DFT results

Q: What does PET-OMat-S (machine-learned potential) give for the (11-20) surface of Co2AgCu (R3m) (7.8 Å film)?
A: The surface energy γ is 1.4 J m⁻².